DFT results

ScAl$_{3}$O$_{6}$ [P-3m1], neutral antisite scandium on the aluminum sublattice ($\mathrm{Sc_{Al}}$) (5-fold site), 40-atom host supercell, chemical potentials taken from the elemental phases; PET-OMat-S+D3(BJ) (machine-learned potential); formation energy E$_{f}$ -0.07 eV
PtCoAl [I4mm], (100) surface, d$_{slab}$ = 6.9 Å; DFT (LDA); work function 4.97 eV
Hf3ZrNb4N8 [P-6m2]; DFT-PBEsol; V/N 10.9 Å^3/atom
Zn3O2S [Imm2], (100) surface, 3.5 Å film; HSE06@PBE; calculated energy gap 4.08 eV
Na$_{2}$AlGaF$_{8}$ [Amm2]; DFT-PBEsol; ΔE$_{f}$ -3.03 eV atom⁻¹
GaInAlN$_{3}$ [C2/m], (100) surface, d$_{slab}$ = 22.5 Å; DFT-r2SCAN; electron affinity 6.43 eV
Sc$_{2}$InN$_{3}$ [P-3m1], neutral nitrogen self-interstitial ($\mathrm{N_{i}}$), +3% biaxial strain in the (0001) plane (cubic {111}), 24-atom supercell; r2SCANh; calculated widest DOS gap near the Fermi level E$_{F}$ 1.277 eV; calculated E$_{gap}$ (HOMO-LUMO) 1.277 eV; net magnetic moment of the simulation cell (spin only) 1 μB; largest local spin magnetic moment μ$_{spin}$ 0.193 μB
ZnS [P4$_{2}$/mnm], neutral sulfur monovacancy ($\mathrm{V_{S}}$), supercell size: 32 atoms, chemical potential limit: S-rich; PET-OMat-S+D3(BJ) (machine-learned potential); formation energy E$_{f}$ 3.56 eV